Computed values

r²SCAN predicts that a free-standing 1.11 nm thick (0001) film of MoP [P-6m2] (7 atomic layers, both faces Mo-terminated, with 5.5 O atoms/nm² adsorbed in an ordered layer on the top face) (remark: this method missed its lab check on elements' work functions) has a work function Φ averaged over both faces of 4.50 eV.
rev-vdW-DF2 predicts that CHC adsorbed on Mo(111) (in-plane cell area 1.2 nm²) has a work function at a coverage of 0.8 per nm² of 4.25 eV, a mean net charge per adsorbate from Bader analysis, coverage 0.8 per nm² of -1.57 e, a work function at a coverage of 2.5 per nm² of 4.21 eV, a mean net charge per adsorbate from Bader analysis, coverage 2.5 per nm² of -1.60 e, a work function at a coverage of 5.0 per nm² of 4.17 eV and a mean net charge per adsorbate from Bader analysis, coverage 5.0 per nm² of -1.54 e.
RPBE on rescaled r²SCAN geometries predicts that an unsupported 1.98-nm-thick nanosheet with (111) faces, made of TiSi₂ [Fddd, no. 70] (32-atomic-layer slab, Si termination on both sides, each truncated 0.28 Å above the underlying Si layer, axes chosen so that a < b < c) (remark: this method missed its lab check on elements' work functions; partly reconstructed from the ideal cut) has a Φ of 4.88 eV.
RPBE on rescaled r²SCAN geometries gives an unsupported 1.1-nm-thick nanosheet with (111) faces, made of Rh [Fm3̄m, no. 225] (5-atomic-layer slab, ordered H adsorption on the top side at a coverage of 8 × 10¹⁴ atoms/cm²) (remark: this method missed its lab check on elements' work functions) a work function Φ averaged over both faces of 5.06 eV.
rev-vdW-DF2 predicts that an adlayer of Cp on Al-terminated θ-CuAl2(001) (in-plane cell area 1.83 nm²) (remark: the surface itself rearranges) has a work function at a coverage of 4.4 per nm² of 4.20 eV, a mean net charge per adsorbate from Bader analysis, coverage 4.4 per nm² of -1.01 e, a work function at a coverage of 4.9 per nm² of 4.39 eV, a mean net charge per adsorbate from Bader analysis, coverage 4.9 per nm² of -1.03 e, a work function at a coverage of 5.5 per nm² of 4.00 eV and a mean net charge per adsorbate from Bader analysis, coverage 5.5 per nm² of -0.75 e.
r²SCAN+rVV10 predicts that an inhibitor layer of acetic acid (bound by AcOH → C2H3O2* + ½ H2) on W (110), bare (1.48 nm² supercell, coverage of 0.7 molecules/nm²) has a workfunction of 4.37 eV.
rev-vdW-DF2 predicts that adsorbed layer of Mo atoms on Si-terminated Mo₃Si(110) (in-plane cell area 1.35 nm²) has a work function at a coverage of 0.7 per nm² of 4.50 eV, a mean net charge per adsorbate from Bader analysis, coverage 0.7 per nm² of 0.17 e, a work function at a coverage of 17.7 per nm² of 4.19 eV and a mean net charge per adsorbate from Bader analysis, coverage 17.7 per nm² of 0.04 e.
rev-vdW-DF2 gives an adlayer of NH2 on Si-terminated PtSi(011) (axes b < a < c) (1.58 nm² cell) (remark: the surface itself rearranges; lies above a mixture of thinner and denser layers in rev-vdW-DF2) a work function at a coverage of 7.0 per nm² of 3.36 eV, a mean net charge per adsorbate from Bader analysis, coverage 7.0 per nm² of -0.73 e, a work function at a coverage of 7.6 per nm² of 3.09 eV and a mean net charge per adsorbate from Bader analysis, coverage 7.6 per nm² of -0.73 e.
rev-vdW-DF2 gives an adlayer of N(CH3)3 on Al/Ni-terminated NiAl(110) (0.94 nm² cell) a work function at a coverage of 1.1 per nm² of 3.67 eV, a mean net charge per adsorbate from Bader analysis, coverage 1.1 per nm² of -0.09 e, a work function at a coverage of 2.1 per nm² of 2.97 eV and a mean net charge per adsorbate from Bader analysis, coverage 2.1 per nm² of -0.11 e.
rev-vdW-DF2 gives an adlayer of AlCl on Ru(0001) (1.02 nm² cell) (remark: at best metastable in rev-vdW-DF2) a work function at a coverage of 11.8 per nm² of 5.38 eV and a mean net charge per adsorbate from Bader analysis, coverage 11.8 per nm² of 1.05 e.
RPBE on rescaled r²SCAN geometries gives a freestanding nanowire (growth direction [110], diameter 1.01 nm) of CoSi₂ [Fm3̄m, no. 225] (Co₈Si₁₆ per period, 24 atoms in total) (remark: this method missed its lab check on elements' work functions; run without spin, though it may be magnetic) a Φ of 4.60 eV.
rev-vdW-DF2 gives an adlayer of CH3 on Si-terminated HfSi(210) (axes b < c < a) (1.07 nm² cell) a work function at a coverage of 10.3 per nm² of 4.37 eV, a mean net charge per adsorbate from Bader analysis, coverage 10.3 per nm² of -0.55 e, a work function at a coverage of 11.2 per nm² of 4.38 eV and a mean net charge per adsorbate from Bader analysis, coverage 11.2 per nm² of -0.54 e.
rev-vdW-DF2 gives an adlayer of CH3C on Hf/N-terminated HfN(100) (1.03 nm² cell) (remark: the program warned about an electronic state) a work function at a coverage of 6.8 per nm² of 3.02 eV, a mean net charge per adsorbate from Bader analysis, coverage 6.8 per nm² of -0.54 e, a work function at a coverage of 7.8 per nm² of 3.11 eV, a mean net charge per adsorbate from Bader analysis, coverage 7.8 per nm² of -0.53 e, a work function at a coverage of 8.8 per nm² of 3.07 eV and a mean net charge per adsorbate from Bader analysis, coverage 8.8 per nm² of -0.50 e.
rev-vdW-DF2 gives CH₃CH(CH₂)CH₃(ads) on IrAl(110), mixed Al–Ir termination (in-plane cell area 1.02 nm²) (remark: at best metastable in rev-vdW-DF2; a forced packing, past saturation) a work function at a coverage of 7.8 per nm² of 4.03 eV and a mean net charge per adsorbate from Bader analysis, coverage 7.8 per nm² of -0.23 e.
rev-vdW-DF2 gives F adatoms on the mixed Ru–Si-terminated (110) surface of CsCl-type RuSi (in-plane cell area 0.97 nm²) (remark: the surface itself rearranges) a work function at a coverage of 12.3 per nm² of 6.95 eV and a mean net charge per adsorbate from Bader analysis, coverage 12.3 per nm² of -0.83 e.
RPBE on rescaled r²SCAN geometries predicts that a freestanding nanowire (growth direction [21̄1̄0], diameter 0.48 nm) of TaSi₂ [P6₂22, no. 180] (Ta₂Si₄ per period, 6 atoms in total) (remark: this method missed its lab check on elements' work functions; partly reconstructed from the ideal cut; counted from a Fermi level inside its gap) has a Φ of 4.23 eV.